Simulation summary

At the GGA-PBEsol level, Co3Fe5 in Im-3m, #229 (biaxially strained by -1.5% in the (111) plane) shows a cell parameter a of 5.567 Å, a crystallographic density D_x of 8.782 g/cm³, an avg. NN distance r_NN of 2.397 Å, a shortest center-to-vertex distance in the Fe coordination polyhedron of 2.397 Å, a longest Fe–X distance (X = first-shell neighbor) of 2.451 Å and an out-of-plane strain ε_⊥ for the (111) orientation of 0.993 %.